Calculated properties

When a substitutional Cd atom in 3C-silver (1 of 27 replaced) is calculated with PBEsol (remark: doubtful), the substitution energy is -0.42 eV.
When Cd incorporated on the In sublattice in indium monoselenide [Pnnm, no. 58] (1 of 16 replaced) is calculated with PBE (remark: doubtful: it includes the strain energy of another functional's geometry), the substitution energy is 0.80 eV.
We ran MACE-MPA-0 (machine-learned potential) on Hf incorporated on the W sublattice in TaW2Si6 [C2/m, no. 12] (1 of 6 replaced) and found that its substitution energy is 0.26 eV.
When Ge incorporated on the As sublattice in In2GaP2As [P3m1, no. 156] (1 of 4 replaced) is calculated with PW91 (remark: doubtful: it includes the strain energy of another functional's geometry), the substitution energy is 1.20 eV.